Computed values

Formula	Space group	Case	Method	Remark	True axial stress σ$_{t}$ under 15% tensile strain [GPa]	True axial stress σ$_{t}$ under 17.5% tensile strain [GPa]
Ru	P6$_{3}$/mmc	ordered substitutional alloy with Ga occupying 1/16 of the Ru sites, charge-neutral Ru$_{15}$Ga cell with P-6m2 symmetry, under [0001] uniaxial tensile stress, remaining stresses zero	r2SCAN	run without spin, though a magnetic state lies lower at the highest stress	31.3	29.4